Compound, Space group, Theory, Result
AuSiTh, P-6m2, r²SCAN, gold electric field gradient (V_zz) 11.7 ×10²¹ V/m²; Au quadrupolar asymmetry parameter η_Q 0.00
B2Ir5MnSc2, P4/mbm, r²SCAN, boron electric field gradient (V_zz) 0.29 ×10²¹ V/m²; B quadrupolar asymmetry parameter η_Q 0.30
IrS8Sn3, C2/m, r2SCAN+rVV10, iridium electric field gradient (V_zz) 7.38 ×10²¹ V/m²; Ir quadrupolar asymmetry parameter η_Q 0.42; magnitude of the Ir quadrupole coupling constant 146 MHz; position of the highest-frequency peak in the iridium NQR spectrum 74.9 MHz
Ca2InPt, Amm2, r²SCAN, platinum electric field gradient (V_zz) -17.3 ×10²¹ V/m²; Pt quadrupolar asymmetry parameter η_Q 0.94
AgAt2Hg, P-1, r2SCAN+rVV10, mercury electric field gradient (V_zz) -51.5 ×10²¹ V/m²; Hg quadrupolar asymmetry parameter η_Q 0.06; magnitude of the Hg quadrupole coupling constant 482 MHz; position of the highest-frequency peak in the mercury NQR spectrum 241 MHz
AgAlAuPd, P4mm, r²SCAN, gold electric field gradient (V_zz) -0.03 ×10²¹ V/m²
Au2OSr4, I4/mmm, r²SCAN, gold electric field gradient (V_zz) 12.7 ×10²¹ V/m²; Au quadrupolar asymmetry parameter η_Q 0.00; magnitude of the Au quadrupole coupling constant 168 MHz; position of the highest-frequency peak in the gold NQR spectrum 83.9 MHz
MgAu2Zn, P63/mmc, r²SCAN, gold electric field gradient (V_zz) -12.1 ×10²¹ V/m²; Au quadrupolar asymmetry parameter η_Q 0.00
AuFePd, Cmcm, r²SCAN, gold electric field gradient (V_zz) -2.72 ×10²¹ V/m²; Au quadrupolar asymmetry parameter η_Q 0.40; magnitude of the Au quadrupole coupling constant 36.0 MHz; position of the highest-frequency peak in the gold NQR spectrum 18.5 MHz
CrO6OsSr2, R-3, r2SCAN+U, osmium electric field gradient (V_zz) 0.68 ×10²¹ V/m²; Os quadrupolar asymmetry parameter η_Q 0.00; magnitude of the Os quadrupole coupling constant 14.2 MHz; position of the highest-frequency peak in the osmium NQR spectrum 7.12 MHz
Al2IrMn2PtTi2, P-4m2, r²SCAN, iridium electric field gradient (V_zz) -2.81 ×10²¹ V/m²; Ir quadrupolar asymmetry parameter η_Q 0.00
Gd2Ir2Be, Immm, r²SCAN, iridium electric field gradient (V_zz) -40.4 ×10²¹ V/m²; Ir quadrupolar asymmetry parameter η_Q 0.51